Calculated properties

HSE06 on r2SCAN geometries predicts that an O atom (bonded to 1 In, 1 Ga and 2 Zn at 1.85 to 2.14 Å) in amorphous InGaZnO4 (cooled at 270 K/ps) (defect-free, quenched sample 2) (remark: such values missed their lab check; a learned potential made the glass) has a quadrupole coupling C_Q of ¹⁷O of -3.87 MHz.